Computed values

Q: What does r2SCAN+D3(BJ)-ATM give for orthorhombic Hf3ZrO2 (hafnium zirconium oxide) [Imma]?
A: The ΔEf is -1.86 eV per atom.

Q: What does HISS+SOC give for the (100) face of tetragonal Nb2WSi2 (niobium tungsten silicide) [P4/mbm] (9.8 Å thick film)?
A: The mean density of states in a window of roughly ±0.2 eV centred on EF is 0.395 states/eV per atom.

Task: estimate the HSE06 result for the (100) face of tetragonal SrAl2Te4 (strontium aluminum telluride) [I422] (8.2 Å thick film).
Answer: calculated direct gap Eg,dir 2.870 eV

Task: estimate the HSE06 result for the (110) surface of Zr5Zn4Ga [P4/mmm] (6.5 Å film) (remark: doubtful: it includes the strain energy of another functional's geometry).
Answer: surface energy per unit area 1.70 J m⁻²